| compound | symmetry | case | theory | result |
|---|---|---|---|---|
| Sb₂AsS₂ | C2/m | - | r2SCAN+rVV10 | mean specific surface energy of the Wulff polyhedron 0.44 J m-2; percentage of total facet area from the dominant form in the equilibrium morphology 35 %; ECS flatness 1.81; elongation of the equilibrium crystal shape 1.08; Wadell sphericity of the Wulff polyhedron 0.88; formation energy E_f of 5 nm NPs -0.134 eV per atom |
| La2Zn2O5 | C2/c | - | DFT-r2SCAN | mean specific surface energy of the Wulff polyhedron 0.91 J m-2; percentage of total facet area from the dominant form in the equilibrium morphology 29 %; ECS flatness 1.01; elongation of the equilibrium crystal shape 1.14; Wadell sphericity of the Wulff polyhedron 0.93; formation energy E_f of 5 nm NPs -2.582 eV per atom |
| Sc₃Sb₂S | Immm | face: (0 0 1) | DFT-r2SCAN | mean specific surface energy of the Wulff polyhedron 0.52 J m-2; percentage of total facet area from the dominant form in the equilibrium morphology 67 %; ECS flatness 1.017; elongation of the equilibrium crystal shape 1.01; Wadell sphericity of the Wulff polyhedron 0.81; formation energy E_f of 5 nm NPs -1.281 eV per atom |
| Y₂NiGa | P2₁/m | - | DFT-r2SCAN | mean specific surface energy of the Wulff polyhedron 1.13 J m-2; percentage of total facet area from the dominant form in the equilibrium morphology 30 %; ECS flatness 1.245; elongation of the equilibrium crystal shape 1.01; Wadell sphericity of the Wulff polyhedron 0.91; formation energy E_f of 5 nm NPs -0.334 eV per atom |
| NbS3-I | P-1 | - | r2SCAN+rVV10 | mean specific surface energy of the Wulff polyhedron 0.34 J m-2; percentage of total facet area from the dominant form in the equilibrium morphology 58 %; ECS flatness 2.62; elongation of the equilibrium crystal shape 1.79; Wadell sphericity of the Wulff polyhedron 0.68; formation energy E_f of 5 nm NPs -0.882 eV per atom |
| MoCrB₂ | I4₁md | - | DFT-r2SCAN | mean specific surface energy of the Wulff polyhedron 2.99 J m-2; ECS flatness 1; elongation of the equilibrium crystal shape 1.01; Wadell sphericity of the Wulff polyhedron 0.94; formation energy E_f of 5 nm NPs -0.220 eV per atom |
| Ti2Zn2In | P4/m | - | r2SCAN+rVV10 | mean specific surface energy of the Wulff polyhedron 1.69 J m-2; ECS flatness 1; elongation of the equilibrium crystal shape 1.06; Wadell sphericity of the Wulff polyhedron 0.94; formation energy E_f of 5 nm NPs 0.017 eV per atom |
| MgZr₂In₅ | P4/mmm | - | DFT-r2SCAN | mean specific surface energy of the Wulff polyhedron 0.74 J m-2; ECS flatness 1; elongation of the equilibrium crystal shape 1.03; Wadell sphericity of the Wulff polyhedron 0.89; formation energy E_f of 5 nm NPs -0.196 eV per atom |